First-principles data

compound	space group	system	method	remark	result
monoclinic InGaZnO₄	P2/m, monoclinic	Co on the Ga site, with its cations ordered, net spin 4 μB at charge 0 and 3 μB at charge -1	DD-r2SCAN	such barriers missed their lab check, and real ones can be far lower	classical barrier to electron trapping by the defect in charge state 0, from configuration-coordinate curves 0.04 eV; Marcus barrier for conduction-band electron capture by the 0 charge state 0.04 eV; classical barrier for hole capture at charge state -1 (configuration-coordinate diagram) 0.52 eV; Marcus barrier for hole capture in charge state -1 0.46 eV
SiH2I2 adsorbed on Si(100)-(2×1), with one F on each dimer atom	-	coverage 0.85 per nm², reacted: split into SiH2FI (with F from the surface, unbound) and I (on Si), 1 I-Si bond opened	RPBE-D3//r2SCAN+rVV10	not checked against measurements; other products may be lower	energy of reactive adsorption from the gas phase, negative for exothermic adsorption -0.65 eV
freestanding (111)-oriented monoclinic Hf₀.₅Zr₀.₅O₂ (P21/c) thin film with a thickness of 5 cation layers	-	Hf and Zr in alternate planes, with 3 H2O taken up on each face per 49 Å² cell	one-shot HSE06 on r2SCAN+rVV10 orbitals and geometries	not checked against measurements	excess energy over the bulk monoclinic (P21/c) polymorph and free H₂O molecules at 0 K 28.5 meV per cation
complex of one oxygen vacancy and added SH near the boundary between an amorphous SiO₂ film and the underlying amorphous InGaZnO₄ (atomistic model 2)	-	0.5 Å into the amorphous InGaZnO4 from interface 1	HISS	one site in one model; includes a wider rearrangement of the stack; a lower structure may be missing; the passivant doesn't stay bonded at the defect; not checked against measurements	passivation reaction energy (negative if exothermic) exchanging atoms with orthorhombic S8 and H2 molecules (Fermi level at mid-gap of amorphous InGaZnO4) -1.39 eV; reaction energy for passivating the defect with H₂S and liberating 1/2 H₂, Fermi level at the middle of the amorphous InGaZnO₄ band gap (exothermic negative) -0.89 eV
one Mn atom on free-standing monolayer h-BN with a four-atom hole (one N and its three neighbours) whose 6 rim atoms are replaced by O	-	where it lands	r2SCAN+rVV10	-	QTAIM charge of Mn 0.09 e; Hirshfeld magnetic moment of Mn 5.01 μB; total magnetisation 5 μB; closest Mn–O distance 3.40 Å; closest Mn–B distance 3.68 Å
gas-phase reaction TiCl3(OtBu) → TiCl3 + OtBu	-	-	r2SCAN-D4//PBE0-D3(BJ)	not checked against measurements	enthalpy of bond dissociation at 298 K 419.0 kJ mol⁻¹
reaction Mo(N(CH3)2)2(NH2)* → Mo(N(CH3)2)2* + NH2* on Mo/N-terminated β-Mo2N(001)	-	-	r2SCAN+rVV10//rev-vdW-DF2	this method puts whole depositions too far uphill	reaction energy at infinite separation of the adsorbed species -0.20 eV
GaN(10-10) with NH₂ and H coadsorbed one per site on all first-layer Ga and N atoms respectively	-	band of the Ga-N stretch of NH2 bonded to Ga (mixed with the antisymmetric Ga-N stretch of NH bonded to three Ga; skeletal bend at NH bonded to three Ga; 6 modes per cell), 1.0 nm² cell	DFT-PBEsol	not checked against measurements; rough, from few k-points	per-cell infrared absorption intensity summed over x and y in the surface plane 960 km/mol
zinc blende AlN with Sc on 29.2% of the cation sites	-	stress-free, one quasi-random Al34Sc14N48 cell	HSE06 on r2SCAN+rVV10 geometries	not checked against measurements	energy difference from the wurtzite phase, E − E_wurtzite 110.3 meV per formula unit
Rh(111) with 9.1×10¹⁴ F/cm² on its terrace	-	etch step *RhF + *F → RhF2(g) (the Rh is an adatom, and takes F from the terrace), 0.99 nm² cell	RPBE//r2SCAN+rVV10	not checked against measurements; another form of the site takes a further ligand with no barrier; its electronic state is in doubt; r2SCAN+rVV10's magnetism here may be an artefact; the open-shell product is less sure	overall activation energy with desorption included, taken as the largest climb from any state to a later one 0.85 eV
amorphous TiO₂ with 4.1×10¹⁴ OH/cm²	-	reaction C6H11O* + H* → C6H12O at a full inhibitor layer of 3-hexyne (bound by hexyne + H* → C6H11*; 2.7 per nm²), 1.46 nm² cell	r2SCAN+rVV10	one patch of a glass that a learned potential made	d_TS(H–O) of the bond formed in the reaction 1.16 Å; d_TS(O–H) of the bond cleaved in the reaction 1.29 Å; d_TS(O–Ti) of the bond cleaved in the reaction 2.04 Å; lower bound on the imaginary frequency of the transition state 699 cm⁻¹; zero-point correction to the energy barrier (ΔZPE‡) -0.12 eV
orthorhombic Si₂N₂O	Cmc2₁, orthorhombic	Cu on the Si site, in its lowest form at each charge	DFT-r2SCAN	the supercell may bias an open shell's anisotropy; not checked against measurements	minimum eigenvalue of the elastic dipole tensor P(q = -2), electron chemical potential at the VBM (positive for a defect that expands the host) 8.5 eV; intermediate principal component of the defect elastic dipole in charge state -2, Fermi energy at the valence-band maximum, positive for a defect that expands the host 10.9 eV; largest principal value of the elastic dipole tensor in charge state -2 with the Fermi level at the VBM (positive for lattice expansion) 17.4 eV